Simulation summary

Q: What does transition-state theory on optB88-vdW//r2SCAN+rVV10 give for the reaction O-H* + HfCp2Cl2 → O-Hf(C5H5)2Cl* + HCl (HfCp2Cl2 = dichlorobis(cyclopentadienyl)hafnium) at a full inhibitor layer of (dimethylamino)trimethylsilane (bound by SiMe3(NMe2) + H* → SiC3H9* + C2H7N; 2.8 per nm²) on amorphous SiO2 with 4.1 OH per nm² (1.45 nm² cell, gas at 10 Pa) (remark: not checked against measurements; a higher saddle may lie on the way; one patch of a glass that a learned potential made; the slab has a lower form; with estimated vibrations)?
A: The base-10 logarithm of the unimolecular rate constant from the adsorbed state in s⁻¹ at 250 °C is -19.4.

Q: What does transition-state theory on rev-vdW-DF2//r2SCAN+rVV10 give for the reaction O-[C3H9Si]* + Ru(EtCp)2 → O-Ru(EtCp)* + [C3H9Si]EtCp (Ru(EtCp)2 = bis(ethylcyclopentadienyl)ruthenium) at a full inhibitor layer of (dimethylamino)trimethylsilane (bound by SiMe3(NMe2) + H* → SiC3H9* + C2H7N; 2.0 per nm²) on β-Si3N4(0001) with mixed OH/NH termination (6.0 and 6.0 groups per nm², respectively) (1.50 nm² supercell, gas pressure 10 Pa) (remark: not checked against measurements; from a constrained structure, not a true saddle; the slab has a lower form; with estimated vibrations)?
A: The base-10 logarithm of the unimolecular rate constant from the adsorbed state in s⁻¹ at 250 °C is -37.8.